{"formula": "ordered Zn₀.₅Cd₀.₅WO₄", "sg": "P2, No. 3", "case": "-1.6% strain applied along the [100] axis", "xc": "DFT (r2SCAN)", "lattice constant a [Å]": 4.777, "b-axis length [Å]": 5.894, "unit-cell parameter c [Å]": 5.038, "theoretical density [g/cm³]": 7.884, "average nearest-neighbor distance [Å]": 1.891, "shortest W–neighbor distance in the first coordination shell [Å]": 1.791}
{"formula": "Ir1 Ni2 Pt1 Si4", "sg": "Pm, No. 6", "case": "biaxially strained by -2.4% in the (100) plane", "xc": "DFT (PBEsol)", "lattice constant a [Å]": 5.363, "b-axis length [Å]": 3.366, "unit-cell parameter c [Å]": 5.740, "theoretical density [g/cm³]": 9.888, "average nearest-neighbor distance [Å]": 2.315, "shortest Ni–neighbor distance in the first coordination shell [Å]": 2.263}